Computed values

Compound & Symmetry & Method & Result \\
\hline
La5Fe2Cu & I4/mcm & DFT (r2SCAN) & closest Fe–Fe contact distance 2.28 angstrom; NN La–Fe separation 3.05 angstrom; NN La–Cu separation 3.21 angstrom \\
NiCu & I41/amd & DFT (r2SCAN) & NN Ni–Cu separation 2.48 angstrom; closest Ni–Ni contact distance 2.48 angstrom \\
Sr2Pt4Al5 & Fmmm & DFT (r2SCAN) & NN Pt–Al separation 2.42 angstrom; NN Sr–Pt separation 3.37 angstrom \\
CaRh6In5 & Cmmm & DFT (r2SCAN) & NN Rh–In separation 2.73 angstrom; NN Ca–Rh separation 2.85 angstrom \\